DFT results

Crystal; Space group; Method; Volume [Å³/atom]
SnNa2GeCl6; R3; vdW-DF; 29.5
L21 InNi2Ti; -; HSE06; 13.9